| Crystal | Space group | Method | Result |
|---|---|---|---|
| monoclinic K2BaCd2Te4 | C2/m | r2SCAN+rVV10 | nearest neighbours (Cd–Te) 2.77 Å; nearest neighbours (Ba–Te) 3.41 Å; nearest neighbours (K–Te) 3.61 Å |
| hexagonal ZrTiSbP | P6_3mc | DFT-r2SCAN | states at the Fermi level per eV per atom of its element (Zr 4d) 0.42; states at the Fermi level per eV per atom of its element (Ti 3d) 0.59; states at the Fermi level per eV per atom of its element (Sb 5s) 0.006; states at the Fermi level per eV per atom of its element (Sb 5p) 0.046; states at the Fermi level per eV per atom of its element (P 3p) 0.024 |